Simulation summary

Formula; Case; Theory; Remark; Result
Br adsorbed on clean Mo(110), coverage 7.2 nm⁻²; A = 0.84 nm² per surface cell; r²SCAN+rVV10; from a provisional projection; "mean ICOHP of the intact back bonds to Mo before the modification (surface Mo bonded to 1 Br of the added atoms) -2.27 eV; mean ICOHP of the intact back bonds to Mo after the modification (surface Mo bonded to 1 Br of the added atoms) -2.22 eV"
Cl-adsorbed monolayer MoS2 at a coverage of 11.5 Cl nm⁻²; A = 1.40 nm² per surface cell; r²SCAN+rVV10; "a rebuilt layer, which a real surface needn't reach; from a provisional projection"; "mean ICOHP of the intact back bonds to Mo before the modification (surface S bonded to 1 Cl of the added atoms) -3.46 eV; mean ICOHP of the intact back bonds to Mo after the modification (surface S bonded to 1 Cl of the added atoms) -3.39 eV"